Simulation summary

compound	case	method	remark	polar soft-mode frequency ωSM along a [cm-1]	soft-mode frequency (E ∥ b) [cm-1]	soft-mode frequency ωs in the c direction [cm-1]	relative contribution of the soft mode to the lattice dielectric constant along a	Δε_soft/ε_ion along b	fraction of the c-axis ionic permittivity due to the soft mode
perovskite-phase BaZrO3 with 1 scandium substituted for zirconium and 1 hydrogen interstitial for every 8 formula units	most stable of the arrangements considered, mechanically free, symmetry Pm, pseudocubic a, b, c from shortest to longest	r2SCAN+rVV10	this method missed its lab check	116	108	123	0.29	0.36	0.12
perovskite-type SrZrO3 with 2 Sr replaced by K and 1 O removed, per 8 formula units	most stable of the arrangements considered, mechanically free, symmetry Pm, pseudocubic a, b, c from shortest to longest	PBEsol	the same calculation in r2SCAN+rVV10 missed its lab check; the cell is polar, so this may be a frozen ferroelectric's response	61	82	200	0.14	0.15	0.11
perovskite phase of NaTaO3	(111)-oriented film under +2% biaxial strain, space group P21/c, pseudocubic setting with a ≤ b ≤ c	PBEsol	the same calculation in r2SCAN+rVV10 missed its lab check; r2SCAN+rVV10 missed a lab check of how strain shifts anatase's soft mode; the soft mode is very sensitive to the pseudopotentials	46	46	45	0.53	0.53	0.93
layered Ruddlesden-Popper perovskite Ba4Hf3O10	(001) growth plane, +2% equibiaxial strain, Cmce, ideal Ruddlesden–Popper axes a ≤ b	PBEsol	the same calculation in r2SCAN+rVV10 missed its lab check; functionals give different space groups; r2SCAN+rVV10 missed a lab check of how strain shifts anatase's soft mode	78	78	109	0.40	0.40	0.24